* layer of Br(ads) on Si-terminated C49-TiSi₂(021) (axis convention a < c < b), surface cell area 1.36 nm²: rev-vdW-DF2 φ (coverage 0.7 nm⁻²) 4.85 eV, mean atoms-in-molecules (Bader) net charge per adsorbate at 0.7 per square nanometre -0.60 e, φ (coverage 3.7 nm⁻²) 4.48 eV, mean atoms-in-molecules (Bader) net charge per adsorbate at 3.7 per square nanometre -0.60 e, φ (coverage 5.2 nm⁻²) 4.98 eV, mean atoms-in-molecules (Bader) net charge per adsorbate at 5.2 per square nanometre -0.59 e
* Cl-adsorbed TiN(100) (θ = 1.4 Cl/nm², initially adsorbate-free surface), 0.71 nm² surface cell: RPBE//r2SCAN+rVV10 work function 4.06 eV, work function shift with respect to the unmodified surface 1.43 eV
* bare WC(0001), ending in W, full inhibitor layer of aniline (bound by aniline → C6H6N* + ½ H2), 0.88 nm² cell, 3.4 molecules per nm²: r2SCAN+rVV10 (remark: another form of the layer is likelier) work function 2.67 eV
* pseudomorphic V/W(100), 2 ML thick: r2SCAN+rVV10 (remark: the slab's magnetism may be an artefact) work function 3.65 eV, closest film–substrate contact to W, first film layer 2.69 Å, QTAIM (Bader) charge per atom of the first layer 0.37 e, abs(μ_spin) per atom (Hirshfeld, top layer) 1.95 μB, first moment of the top layer's d-projected DOS relative to E_F 1.05 eV